Computed values

The (001) facet of orthorhombic cadmium antimonide (CdSb) in No. 61 (slab thickness = 17.1 Å) was studied in revPBE, where its electron affinity equals 3.82 eV.